Calculated properties

compound; case; method; remark; domain wall width w_shear (FK model) [nm]
AbBcBbA BcCaCcB → AbBcBbA CaAbAaC interlayer slide in parallel bilayer MoSi2N4; P = 8 GPa along the layer normal, ABC notation starting at the bottom, uppercase for anion sites; optB86b-vdW; the same calculation in r2SCAN+rVV10 missed its lab check; 4.00
0°-aligned GaS bilayer with one layer shifting laterally from AbbA BccB to AbbA CaaC registry; in-plane lattice strained +2% along both axes, site letters run upward, cations lowercase and anions uppercase; LDA; the same calculation in r2SCAN+rVV10 missed its lab check; 4.00
two MoSSe layers sliding from AbA BcB to AbA CaC stacking, the top one Se-Mo-S and the bottom one S-Mo-Se from below; P = 1 GPa along the layer normal, ABC notation starting at the bottom, uppercase for anion sites; r²SCAN+rVV10; this method missed its lab check; 3.63
AbBcBbA BcCaCcB → AbBcBbA CaAbAaC interlayer slide in parallel bilayer WSi2N4; in-plane lattice strained +4% along both axes, site letters run upward, cations lowercase and anions uppercase; rev-vdW-DF2; the same calculation in r2SCAN+rVV10 missed its lab check; 6.29